| Compound | Space group | Case | Theory | Remark | Result |
|---|---|---|---|---|---|
| quartz (SiO₂) | P3₂21, No. 154 | Zr on the Si site adjacent to Ga on the Si site | hybrid DFT (HSE06) | the host may rearrange around Ga_Si–Zr_Si(+1); shallow levels aren't counted | maximum stable defect charge q 1 e |
| 4H-SiC | P63mc | B on C's site next to Si on C's site | hybrid DFT (HSE06) | at or just beyond a band edge in HSE06 | charge-state transition level (2+/+) referenced to the VBM -0.06 eV; charge-state transition level (2+/+) under the CBM 3.20 eV |
| triclinic Mg₂V₂O₇ | P1̄, No. 2 | Mo on the vanadium site, 2i site at (0.46, 0.15, 0.36) | r2SCAN with HSE06 band edges | further charges may be stable | N_unpaired (q = +1) 0.00; N_unpaired (q = 0) 1 |
| Pt3B2 | R-3c | (01-12) surface, ending in Pt over B | DFT (r2SCAN) | - | tensile surface stress τ averaged over in-plane directions 3.3 N/m |
| trigonal ScMgPd₂Ga₂(101̄1) surface | P3̄m1, No. 164 | Mg-terminated, with Pd beneath | DFT (r2SCAN) | - | workfunction 3.88 eV |
| pyrochlore Tm₂Ti₂O₇ | - | O-site vacancy, 48f site at (0.42, 0.12, 0.12) | r2SCAN with HSE06 band edges | further charges may be stable | E_ZPL (hole capture, initial charge 0) 3.45 eV; lattice relaxation energy for hole capture by the 0 charge state 0.97 eV; average vibrational quantum for hole capture by a center of charge 0 56 meV; classical barrier ΔEb for non-radiative hole capture in the 0 charge state 1.58 eV; Eem (radiative h⁺ capture, initial charge 0) 2.48 eV; 300 K emission peak width (FWHM) for capture of a VBM hole by the 0 charge state 0.62 eV |
| triclinic CaHfTi₂O₇ | P1̄, No. 2 | Ti-site vacancy, 2i site at (0.08, 0.48, 0.25) | r2SCAN with HSE06 band edges | - | N_unpaired (q = -4) 0.00 |
| cubic Y₃Ru₄Ge₁₃(210) surface | Pm3̄n, No. 223 | terminated by Ge (out of 3 Ge), with Ge and 4 Ge beneath | DFT (r2SCAN) | - | workfunction 4.17 eV |
| monoclinic PbTi₃O₇ | P2₁/m, No. 11 | Tl on the Pb site | DD-RSH-CAM | - | charge-state transition level (+/−) referenced to the VBM 1.68 eV; charge-state transition level (+/−) under the CBM 2.33 eV |
| triclinic MgIn₂S₄ | P1̄, No. 2 | - | r2SCAN+rVV10 | - | exfoliation energy 16.0 meV Å⁻²; energy per atom required to isolate a layer from the bulk 30 meV/atom; ionisation energy I of the free-standing layer 6.79 eV; monolayer electron affinity 4.36 eV |
| MgCd4Se5 | I-4 | interstitial H | DD-RSH-CAM | - | charge-state transition level (+/−) referenced to the VBM 2.19 eV; charge-state transition level (+/−) under the CBM 0.32 eV |
| tetragonal Zr₂Pt₂GaSb | I4̄2d, No. 122 | Sb-site vacancy | DD-RSH-CAM | - | charge-state transition level (+/0) referenced to the VBM 0.52 eV; charge-state transition level (+/0) under the CBM 0.70 eV; charge-state transition level (0/−) referenced to the VBM 0.72 eV; charge-state transition level (0/−) under the CBM 0.50 eV; charge-state transition level (−/2−) referenced to the VBM 0.93 eV; charge-state transition level (−/2−) under the CBM 0.28 eV |